{"compound": "non-crystalline Hf2Si2O5N2", "system": "reaction Hf-O + HCl → Hf-Cl + H-O of one molecule with one Hf-O bond, at one typical 1.97 Å bond, attacked Hf bonded to 4 O and 2 N, leaving O bonded to 2 Hf at 132° to the bond, before the molecule arrives", "method": "r2SCAN+rVV10", "remark": "a learned potential made the glass", "partial charge of the attacked hafnium from Bader analysis [e]": 2.56, "Bader charge q(O) of the leaving atom [e]": -1.23}
{"compound": "amorphous HfAl2O5", "system": "reaction Hf-O + NH3 → Hf-NH2 + H-O of one molecule with one Hf-O bond, at one 2.12 Å bond picked as typical, with the attacked Hf bonded to 6 O, and the leaving O to 2 Al and 1 Hf at angles of 117° and 132° to the bond, before the molecule comes", "method": "r2SCAN+rVV10", "remark": "a learned potential made the glass", "partial charge of the attacked hafnium from Bader analysis [e]": 2.68, "Bader charge q(O) of the leaving atom [e]": -1.57}